Task: estimate the GFN1-xTB (tight binding) result for a 2D slab of Mo1 S8 W3 (remark: doubtful: the cell and its end members may not have kept one structure).
Answer: mixing energy relative to isostructural MoS2 and WS2 sheets -2.482 meV atom⁻¹